Calculated properties

crystal	system	theory	remark	thermodynamic energy threshold E_thr at 0 K [eV]
the gas-phase dissociative ionization e⁻ + RhH(PF3) → RhH⁺ + PF3 + 2 e⁻	-	B2GP-PLYP-D3(BJ)//ωB97X-D3(BJ)	not checked against measurements	10.82
dissociative electron ionisation of an isolated MoF3Cl3 molecule giving neutral MoF3Cl2, Cl⁺ and 2 outgoing electrons	-	r²SCAN-D4//ωB97X-D3(BJ)	not checked against measurements	15.11
gas-phase ion-pair formation e⁻ + ZrCp → Zr⁺ + Cp⁻ + e⁻	-	PBE0-D3(BJ)//ωB97X-D3(BJ)	not checked against measurements; a ground state's spin is unsure; an atom's spin-orbit lowering may be too small	9.03
the gas-phase ion-pair formation e⁻ + InBr3(NCMe) → InBr3⁻ + MeCN⁺ + e⁻	NCMe: acetonitrile	ωB97M-V//ωB97X-D3(BJ)	not checked against measurements	10.29
dissociative electron capture by gaseous Nb(O)H to give NbO⁻ and atomic hydrogen	-	CCSD(T)//ωB97X-D3(BJ)	not checked against measurements; some of this molecule's thresholds have a large triples correction	1.44
gas-phase ion-pair formation e⁻ + Rh(C5Me5)(cod) → Rh(cod)⁺ + C5Me5⁻ + e⁻	cod: 1,5-cyclooctadiene	PBE0-D3(BJ)//ωB97X-D3(BJ)	not checked against measurements	8.55
CrBr⁺ + O + 2e⁻ channel in electron ionization of gaseous CrOBr	-	CCSD(T)//ωB97X-D3(BJ)	not checked against measurements; some of this molecule's thresholds have a large triples correction	13.31
gas-phase dissociative ionization e⁻ + RhCp(CO)(CNMe) → Rh(CO)(CNMe)⁺ + Cp + 2 e⁻	CNMe: methyl isocyanide	B2GP-PLYP-D3(BJ)//ωB97X-D3(BJ)	not checked against measurements; a ground state's spin is unsure	10.83
the gas-phase ion-pair formation e⁻ + Se(NHMe)2 → Se(NHMe)⁻ + NHMe⁺ (rearranged) + e⁻	-	B2GP-PLYP-D3(BJ)//ωB97X-D3(BJ)	not checked against measurements	6.71
B(NH2)⁺ + Cl + 2e⁻ channel in electron ionization of gaseous BCl(NH2)	-	B2GP-PLYP-D3(BJ)//ωB97X-D3(BJ)	not checked against measurements	12.61
the gas-phase dissociative electron attachment e⁻ + HfCp2(NH2)2 → HfCp2(NH2) + NH2⁻	-	B2GP-PLYP-D3(BJ)//ωB97X-D3(BJ)	not checked against measurements	3.11
the gas-phase dissociative ionization e⁻ + In(NCO)3 → In(NCO)2 + NCO⁺ + 2 e⁻	-	ωB97M-V//ωB97X-D3(BJ)	not checked against measurements	15.21
the gas-phase ion-pair formation e⁻ + TiF3(NMe2) → TiF2(NMe2)⁺ + F⁻ + e⁻	-	PBE0-D3(BJ)//ωB97X-D3(BJ)	not checked against measurements	9.97
the gas-phase dissociative ionization e⁻ + TaCl4(dmae) → TaCl3(dmae) + Cl⁺ + 2 e⁻	dmae: 2-dimethylaminoethoxo	ωB97M-V//ωB97X-D3(BJ)	not checked against measurements	16.80
gas-phase dissociative electron attachment e⁻ + HfH(vinyl)3 → Hf(vinyl)3⁻ + H	-	PBE0-D3(BJ)//ωB97X-D3(BJ)	not checked against measurements	2.91
gas-phase dissociative ionization e⁻ + RhCp(C2H4)2 → Rh(C2H4)2⁺ + Cp + 2 e⁻	-	B2GP-PLYP-D3(BJ)//ωB97X-D3(BJ)	not checked against measurements; a ground state's spin is unsure	10.67
gas-phase dissociative ionization e⁻ + AlH(SMe) → Al(SMe)⁺ + H + 2 e⁻	-	PBE0-D3(BJ)//ωB97X-D3(BJ)	not checked against measurements	9.95
dissociative electron ionisation of an isolated Ta(O)H2 molecule giving neutral TaH2, O⁺ and 2 outgoing electrons	-	r²SCAN-D4//ωB97X-D3(BJ)	not checked against measurements; a ground state's spin is unsure	22.29
gas-phase ion-pair formation e⁻ + SbH2(NEtMe) → SbH(NEtMe)⁺ + H⁻ + e⁻	-	CCSD(T)//ωB97X-D3(BJ)	not checked against measurements	8.47
electron-attachment-induced OH loss from gas-phase HfCl(OH)3 giving HfCl(OH)2⁻	-	PBE0-D3(BJ)//ωB97X-D3(BJ)	not checked against measurements	4.83
formation of a rearranged CF3CH2⁺ ion via e⁻ + CH3CF3 → CF3CH2⁺ + H + 2e⁻ in the gas phase	parent molecule: 1,1,1-trifluoroethane	ωB97M-V//ωB97X-D3(BJ)	-	13.36
the gas-phase dissociative electron attachment e⁻ + SiH2=NH → SiH2 + NH⁻	parent molecule: silanimine	B2GP-PLYP-D3(BJ)//ωB97X-D3(BJ)	not checked against measurements	4.43
gas-phase dissociative electron attachment e⁻ + Ti(OtBu)2 → Ti(OtBu) + OtBu⁻	-	r²SCAN-D4//ωB97X-D3(BJ)	not checked against measurements; a ground state's spin is unsure	3.50
gas-phase dissociative ionization e⁻ + BMe(AsH3) → BMe⁺ + AsH3 + 2 e⁻	-	ωB97M-V//ωB97X-D3(BJ)	not checked against measurements; a ground state's spin is unsure	8.80